First-principles data

Ge<sub>2</sub>PBr, two-dimensional crystal, both in-plane lattice constants changed by -2.4% by DFT (PBEsol) -> calculated lowest direct band-gap energy E<sub>dir</sub> 1.302 eV
Sb<sub>4</sub>SeTe<sub>5</sub> [R-3m], (001) biaxial strain, ε = -1.5% by PET-OMat-S+D3(BJ) (machine-learned potential) -> strain-induced change in total energy 0.794 meV atom⁻¹, ⟨σ<sub>∥</sub>⟩ (tension positive) -0.445 GPa